Calculated properties

With LDA, we obtain for AlIn3O6 (No. 155) (R3 order with 38% unlike pairs) an energy relative to the R3 ordering with 50% unlike pairs of 4.490 meV atom⁻¹.